Computed values

formula, case, method, remark, harmonic O–H stretch wavenumber [cm^-1], O–H distance [angstrom], net atomic charge of H from Bader analysis [e]
H interstitial in low-density amorphous InGaZnO4 (5.24 g/cm³), "q = +1, H attached to an O that binds Zn at 2.11 Å, In at 2.28 Å and In at 2.37 Å, with the second-nearest O 2.17 Å from H", r2SCAN meta-GGA, a learned potential made the glass; this method's wavenumbers just missed their lab check, 3584, 0.975, 0.59